First-principles data

With DD-PBE0 on HSE06 geometries, we obtain for a Sb-vacancy complex in elemental silicon (Si) (charge -2, spin 1/2, about D3d symmetry, nucleus: Si with 4 Si at 2.36 to 2.37 Å, 6.06 Å from the atom with the most spin, mean of 6 alike) (remark: probably depends on the cell's size; sensitive to the k-mesh; the isotropic part lacks core polarization) an isotropic ²⁹Si hyperfine coupling a of -8.12 MHz and an axial ²⁹Si hyperfine coupling b (A∥ = a + 2b) of -0.90 MHz.